GeTe2 (space group P-3m1) / r2SCAN, with independent particles / film extinction coefficient at 365 nm 3.11 / thin-film refractive index (n) at λ = 365 nm 1.08
NaNbO2 (space group P63/mmc) / r2SCAN with the gap of HSE06, with independent particles / film extinction coefficient at 365 nm 1.07 / thin-film refractive index (n) at λ = 365 nm 3.19
FePd7 (space group I4/mmm) / r2SCAN, with independent particles / film extinction coefficient at 365 nm 3.05 / thin-film refractive index (n) at λ = 365 nm 1.50
AlGeO3 (space group P-31m) / r2SCAN with the gap of HSE06, with independent particles / film extinction coefficient at 365 nm 0.00 / thin-film refractive index (n) at λ = 365 nm 1.87